Simulation summary

DFT (PBEsol) run on cubic tantalum (Im-3m, no. 229), substitutional Os on the Ta site at the 1/2⟨111⟩ 71° mixed dislocation, b = 1/2⟨111⟩, ξ ∥ ⟨111⟩, (110) glide plane, defect repeated periodically every 8.5 Å along the line (remark: the same calculation in r2SCAN missed its lab check) finished: binding energy to the dislocation (positive if they attract) = 0.15 eV
DFT (PBEsol) run on cubic aluminum (Fm-3m, no. 225), Al-site Ir impurity at the edge dislocation (b = 1/2⟨110⟩), b = 1/2⟨110⟩, ξ ∥ ⟨112⟩, (111) glide plane, defect repeated periodically every 9.8 Å along the line (remark: the same calculation in r2SCAN missed its lab check) finished: binding energy to the dislocation (positive if they attract) = 0.29 eV
dielectric-dependent r2SCAN hybrid on r2SCAN geometries run on cubic gallium arsenide (F-43m, no. 216), interstitial beryllium at the 30° Shockley partial with an gallium core, Burgers vector 1/6⟨112⟩, line along ⟨110⟩, glide plane (111), core structure: glide set, with its core atoms paired along the line, one defect per 16.0 Å of line (remark: the same calculation in r2SCAN missed its lab check in Si; the core shifts or is rebuilt, so it depends on the defects' spacing; includes the potential of a charged line, which depends on the cell) finished: binding energy to the dislocation (positive if they attract, charge +2) = 1.42 eV
DFT (PBEsol) run on cubic platinum (Fm-3m, no. 225), Pt-site Zn impurity at the edge dislocation (b = 1/2⟨110⟩), b = 1/2⟨110⟩, ξ ∥ ⟨112⟩, (111) glide plane, defect repeated periodically every 9.6 Å along the line (remark: the same calculation in r2SCAN missed its lab check in other metals) finished: binding energy to the dislocation (positive if they attract) = 0.04 eV
HSE06 on r2SCAN geometries run on cubic gallium antimonide (F-43m, no. 216), Sb-site Si at the 90° Ga-core Shockley partial, Burgers vector 1/6⟨112⟩, line along ⟨110⟩, glide plane (111), core structure: glide set, with the double-period reconstruction, one defect per 17.3 Å of line (remark: the same calculation in r2SCAN missed its lab check in Si; includes the potential of a charged line, which depends on the cell; an electronic state is unsure) finished: binding energy to the dislocation (positive if they attract, Fermi level 0.1 eV above the valence band) = 0.22 eV, binding energy to the dislocation (positive if they attract, Fermi level 0.68 eV above the valence band) = -0.24 eV
dielectric-dependent r2SCAN hybrid on r2SCAN geometries run on Si (Fd-3m), interstitial Ga at the 90° Shockley partial, Burgers vector 1/6⟨112⟩, line along ⟨110⟩, glide plane (111), core structure: glide set, with the double-period reconstruction, one defect per 15.4 Å of line (remark: the same calculation in r2SCAN missed its lab check) finished: binding energy to the dislocation (positive if they attract, charge +1) = 1.25 eV
HSE06 on r2SCAN geometries run on cubic indium phosphide (F-43m, no. 216), interstitial copper at the 90° Shockley partial with an phosphorus core, Burgers vector 1/6⟨112⟩, line along ⟨110⟩, glide plane (111), core structure: glide set, with the double-period reconstruction, one defect per 16.7 Å of line (remark: the same calculation in r2SCAN missed its lab check in Si; includes the potential of a charged line, which depends on the cell) finished: binding energy to the dislocation (positive if they attract, Fermi level 0.55 eV above the valence band) = 0.06 eV, binding energy to the dislocation (positive if they attract, Fermi level 1.35 eV above the valence band) = 1.80 eV
HSE06 on r2SCAN geometries run on SiC (P63mc), interstitial N at the C core of the basal 90° Shockley partial, 4H polytype, Burgers vector 1/3⟨1-100⟩, line along ⟨11-20⟩, glide plane (0001), core structure: glide set, with the single-period reconstruction, one defect per 12.3 Å of line (remark: the same calculation in r2SCAN missed its lab check in Si; the core shifts or is rebuilt, so it depends on the defects' spacing) finished: binding energy to the dislocation (positive if they attract, Fermi level at mid-gap, charge +1 at the core and 0 in the bulk) = 6.11 eV, binding energy to the dislocation (positive if they attract, charge +1) = 6.73 eV, binding energy to the dislocation (positive if they attract, charge 0) = 5.72 eV, binding energy to the dislocation (positive if they attract, charge -1) = 5.15 eV